Calculated properties

monoclinic Ba5PdAg2 intermetallic in C2/c, no. 15 was studied in r2SCAN, where its average atomic basin volume of barium from Bader analysis equals 38.9 Å3, its average atomic basin volume of palladium from Bader analysis equals 41.8 Å3 and its average atomic basin volume of silver from Bader analysis equals 52.7 Å3.

Within r2SCAN, MAX-phase Hf2SnN is found to have an average atomic basin volume of hafnium from Bader analysis of 14.2 Å3, an average atomic basin volume of tin from Bader analysis of 25.9 Å3 and an average atomic basin volume of nitrogen from Bader analysis of 12.1 Å3.

monoclinic manganese gallium oxide Mn2Ga4O9 in C2/c, no. 15 was studied in r2SCAN+U, where its average atomic basin volume of manganese from Bader analysis equals 7.9 Å3, its average atomic basin volume of gallium from Bader analysis equals 7.1 Å3 and its average atomic basin volume of oxygen from Bader analysis equals 11.5 Å3.

orthorhombic cesium plutonium fluoride CsPuF4 in Pnma, no. 62 was studied in r2SCAN+U, where its average atomic basin volume of cesium from Bader analysis equals 31.8 Å3, its average atomic basin volume of plutonium from Bader analysis equals 17.6 Å3 and its average atomic basin volume of fluorine from Bader analysis equals 14.1 Å3.

Within r2SCAN+rVV10, Ba5P4 in Pnma is found to have an average atomic basin volume of barium from Bader analysis of 28.6 Å3 and an average atomic basin volume of phosphorus from Bader analysis of 36.8 Å3.

orthorhombic barium silver telluride BaAg2Te2 in Pnma, no. 62 was studied in r2SCAN+rVV10, where its average atomic basin volume of silver from Bader analysis equals 22.2 Å3, its average atomic basin volume of barium from Bader analysis equals 28.8 Å3 and its average atomic basin volume of tellurium from Bader analysis equals 37.6 Å3.

Within r2SCAN+rVV10, Rb3Na3CaBr8 in R-3m is found to have an average atomic basin volume of rubidium from Bader analysis of 28.6 Å3, an average atomic basin volume of sodium from Bader analysis of 9.9 Å3, an average atomic basin volume of calcium from Bader analysis of 13.8 Å3 and an average atomic basin volume of bromine from Bader analysis of 43.9 Å3.

Within r2SCAN, monoclinic InTi5Se2S6 in C2/m, no. 12 is found to have an average atomic basin volume of indium from Bader analysis of 26.6 Å3, an average atomic basin volume of titanium from Bader analysis of 9.5 Å3, an average atomic basin volume of selenium from Bader analysis of 27.4 Å3 and an average atomic basin volume of sulfur from Bader analysis of 23.7 Å3.

Within r2SCAN, Ba3Ga2Si4 in C2/m is found to have an average atomic basin volume of barium from Bader analysis of 28.3 Å3, an average atomic basin volume of gallium from Bader analysis of 23.1 Å3 and an average atomic basin volume of silicon from Bader analysis of 25.9 Å3.

orthorhombic potassium aluminum bromide KAlBr4 in Pnna, no. 52 was studied in r2SCAN+rVV10, where its average atomic basin volume of potassium from Bader analysis equals 21.6 Å3, its average atomic basin volume of aluminum from Bader analysis equals 5.3 Å3 and its average atomic basin volume of bromine from Bader analysis equals 41.6 Å3.

tetragonal C5H12N8O8 in I-4, no. 82 was studied in r2SCAN+rVV10, where its average atomic basin volume of carbon from Bader analysis equals 7.1 Å3, its average atomic basin volume of hydrogen from Bader analysis equals 4.2 Å3, its average atomic basin volume of oxygen from Bader analysis equals 14.6 Å3 and its average atomic basin volume of nitrogen from Bader analysis equals 8.7 Å3.

Within r2SCAN, orthorhombic VIrPd2 intermetallic in Amm2, no. 38 is found to have an average atomic basin volume of vanadium from Bader analysis of 9.3 Å3, an average atomic basin volume of iridium from Bader analysis of 17.3 Å3 and an average atomic basin volume of palladium from Bader analysis of 15.0 Å3.

Within r2SCAN, BaSr3Zn4 in P4/mmm is found to have an average atomic basin volume of barium from Bader analysis of 30.2 Å3, an average atomic basin volume of strontium from Bader analysis of 22.5 Å3 and an average atomic basin volume of zinc from Bader analysis of 36.5 Å3.

Within r2SCAN, rhombohedral LaPd4ZnAl2 intermetallic in R-3m, no. 166 is found to have an average atomic basin volume of lanthanum from Bader analysis of 22.8 Å3, an average atomic basin volume of palladium from Bader analysis of 22.6 Å3, an average atomic basin volume of zinc from Bader analysis of 10.8 Å3 and an average atomic basin volume of aluminum from Bader analysis of 8.3 Å3.

Within r2SCAN+U+rVV10, monoclinic lead manganese bromide PbMn5Br12 in C2/m, no. 12 is found to have an average atomic basin volume of lead from Bader analysis of 23.9 Å3, an average atomic basin volume of manganese from Bader analysis of 12.4 Å3 and an average atomic basin volume of bromine from Bader analysis of 35.1 Å3.

Within r2SCAN, orthorhombic strontium copper silicide Sr2Cu5Si3 in Ibam, no. 72 is found to have an average atomic basin volume of strontium from Bader analysis of 17.2 Å3, an average atomic basin volume of copper from Bader analysis of 16.1 Å3 and an average atomic basin volume of silicon from Bader analysis of 19.3 Å3.

Within r2SCAN+rVV10, Sr2I3Br in C2/m is found to have an average atomic basin volume of strontium from Bader analysis of 20.3 Å3, an average atomic basin volume of iodine from Bader analysis of 54.5 Å3 and an average atomic basin volume of bromine from Bader analysis of 38.9 Å3.

orthorhombic RbCuHfSe2S in Cmcm, no. 63 was studied in r2SCAN, where its average atomic basin volume of rubidium from Bader analysis equals 26.6 Å3, its average atomic basin volume of copper from Bader analysis equals 13.1 Å3, its average atomic basin volume of hafnium from Bader analysis equals 12.9 Å3, its average atomic basin volume of selenium from Bader analysis equals 33.1 Å3 and its average atomic basin volume of sulfur from Bader analysis equals 25.2 Å3.

Within r2SCAN, monoclinic Sr5Pt2Zn5 intermetallic in C2/m, no. 12 is found to have an average atomic basin volume of strontium from Bader analysis of 21.5 Å3, an average atomic basin volume of platinum from Bader analysis of 32.5 Å3 and an average atomic basin volume of zinc from Bader analysis of 31.0 Å3.

triclinic strontium chromium fluoride Sr5Cr3F19 in P1, no. 1 was studied in r2SCAN+U, where its average atomic basin volume of strontium from Bader analysis equals 17.0 Å3, its average atomic basin volume of chromium from Bader analysis equals 7.6 Å3 and its average atomic basin volume of fluorine from Bader analysis equals 14.4 Å3.

Within r2SCAN, tetragonal Zr2IrGa8 intermetallic in P4/mmm, no. 123 is found to have an average atomic basin volume of zirconium from Bader analysis of 14.9 Å3, an average atomic basin volume of iridium from Bader analysis of 21.8 Å3 and an average atomic basin volume of gallium from Bader analysis of 17.0 Å3.

trigonal La6Ge3S14 in P3, no. 143 was studied in r2SCAN, where its average atomic basin volume of lanthanum from Bader analysis equals 20.9 Å3, its average atomic basin volume of germanium from Bader analysis equals 13.5 Å3 and its average atomic basin volume of sulfur from Bader analysis equals 27.6 Å3.

Within r2SCAN, monoclinic Ba3Zn2In3 intermetallic in C2/m, no. 12 is found to have an average atomic basin volume of barium from Bader analysis of 31.7 Å3, an average atomic basin volume of zinc from Bader analysis of 24.2 Å3 and an average atomic basin volume of indium from Bader analysis of 41.1 Å3.

CoRh3Ir12 in P4/mmm was studied in r2SCAN, where its average atomic basin volume of cobalt from Bader analysis equals 9.3 Å3, its average atomic basin volume of rhodium from Bader analysis equals 12.6 Å3 and its average atomic basin volume of iridium from Bader analysis equals 14.7 Å3.